Calculated properties

- uncovered (110) face of molybdenum, surface Mo atom (bonded to 10 Mo, and to 2 Cl of the adsorbate; 0.1 Å above the adsorbate-free surface's top heavy atom) beside the adsorbed product of the step SiH2Cl* → SiH2* + Cl* (earlier: SiH2Cl2 dissociates at its bond to Cl), coverage 0.89 per nm²: r²SCAN+rVV10 (remark: the product may have lower forms) minimum bond distance r_min(Mo–Mo) 2.73 angstrom, maximum Mo–Mo bond length 3.16 angstrom, smallest r(Mo–Cl) to the adsorbed species 2.60 angstrom, maximum Mo–Cl bond distance to the adsorbate 2.61 angstrom